Zn2MnPuO6 [C2/c]
functional: r2SCAN+U
energy of formation: -2.2 eV/atom

Rb₂Li₃Cl₅ [Immm, No. 71]
functional: r2SCAN
energy of formation: -2.1 eV/atom

Sr₂Ni₁₂P₇ [P-6, No. 174]
functional: r2SCAN
energy of formation: -0.6 eV/atom

RaAu₂F₁₂ [P-4m2, No. 115]
functional: r2SCAN+rVV10
energy of formation: -1.7 eV/atom